Simulation summary

r²SCAN molecular dynamics predicts that the recoil ejection of Ti from the surface of initially bare TiN(100), then modified (N replaced by O: 2.8 per nm²) (kick along the outward normal to the Ti atom, which has 3 Ti-N and 2 Ti-O bonds to the surface and lies 0.22 Å below the highest atom, 0.71 nm² cell at 0 K, one trajectory after a recoil of 8.224 eV) has a greatest force pulling the Ti back of 3.53 eV/Å, a rise of the Ti at the greatest force of 1.32 Å, an angle of its flight from the normal (as the Ti comes clear) of 26 degrees, a kinetic energy of its lateral motion (as the Ti comes clear) of 0.14 eV, a kinetic energy of the slab (as the Ti comes clear) of 0.56 eV and a largest displacement in the slab (as the Ti comes clear) of 0.24 Å.